TASK predicts that a missing Ge atom close to the SiO₂/Ge(001) heterointerface (0.8 Å into the Ge from interface 1, at a site bonded to 2 Ge + 2 O) (remark: one site in one model; a metastable level in HSE06; a nearby site is lower; a lower state of another sort isn't counted; includes a wider rearrangement of the stack; the carrier is trapped on other atoms nearby; not converged with the cell's size; the same calculation in HSE06 missed its lab check) has a (-1/-2) charge transition level above the Ge VBM of 0.53 eV.
r2SCAN gives a missing Ge atom close to the GeO₂/Ge(001) heterointerface (2.1 Å from interface 1 into the Ge, bonded to 4 Ge atoms) (remark: one site in one model; one charge is only metastable; the defect moves or rebonds away from this site; includes a wider rearrangement of the stack; its rebonding leaves an atom further out short of a bond; not converged with the cell's size; the same calculation in HSE06 missed its lab check) a (-2/-4) charge transition level above the Ge VBM of 0.88 eV.
HISS predicts that O_i in the interfacial region of HfO₂ on Ge(001) (1.1 Å into the Ge from interface 1, the upper (001) face of Ge against HfO2, bonded to 2 Ge at charge +2, bonded to 1 Ge + 1 Hf at charge -2) (remark: one site in one model; one charge is only metastable; includes a wider rearrangement of the stack; its rebonding leaves an atom further out short of a bond; not converged with the cell's size; its depth differs with its charge; the same calculation in HSE06 missed its lab check) has a (0/-1) charge transition level above the Ge VBM of 2.05 eV and a (0/-2) charge transition level above the Ge VBM of 1.36 eV.